Task: estimate the r2SCAN+rVV10 result for the band of the antisymmetric Mo-O stretch of O bonded to Mo and Ru (one mode per cell) at the reacting site after the step MoO2Cl2 → MoO2Cl* + Cl* on uncovered (0001) face of ruthenium (1.0 nm² per periodic cell) (remark: such values missed their lab check in r2SCAN+rVV10; the product may have lower forms).
Answer: harmonic frequency 758 cm-1

Task: estimate the RPBE at r2SCAN's lattice result for Bi on a lattice site complexed with a N interstitial defect in diamond cubic silicon (charge +2, Cs symmetry, local vibrational mode: the 3rd highest of 3, mostly of atoms other than the defect's N).
Answer: harmonic vibrational frequency (64-site supercell, single k-point) 534 cm-1

Task: estimate the DFT-r2SCAN result for the C self-interstitial complexed with a N interstitial defect in 4H-silicon carbide (P6₃mc, No. 186) (4H polytype, charge +1, Cs symmetry, local vibrational mode: the highest of 5).
Answer: harmonic vibrational frequency 1621 cm-1, harmonic frequency with ¹³C substituted for ¹²C at the defect C atom 1583 cm-1 and harmonic LVM frequency ω with ¹³C instead of ¹²C at one neighbour 1.34 Å from the defect C atom 1604 cm-1

Task: estimate the rev-vdW-DF2 result for the band of the antisymmetric N-H stretch of NH2 bonded to Mo (one mode per cell) at the reacting site after the step O-MoCl4* + NH3 → O-MoCl3(NH2)* + HCl (earlier: MoCl5 binds at O-H and loses Cl as HCl) on hydroxylated α-cristobalite SiO₂(101) (single silanols, 4.9 OH/nm²) (1.6 nm² per periodic cell) (remark: such values missed their lab check in r2SCAN+rVV10; the product may have lower forms).
Answer: harmonic frequency 3429 cm-1